{"formula": "reaction Ru(cymene)* → Ru(cyclo[C(CH(CH3)2)CHCHC(CH2)CHCH])* + H* on Ru(0001)", "case": "cymene: p-cymene", "xc": "RPBE//rev-vdW-DF2", "remark": "this method puts whole depositions too far uphill", "ΔE_rxn (species adsorbed separately) [eV]": 0.61}
{"formula": "the reaction BHBr2* → BHBr* + Br* on Mo(110)", "xc": "optB88-vdW//rev-vdW-DF2", "remark": "not checked against measurements", "ΔE_rxn (species adsorbed separately) [eV]": -1.12}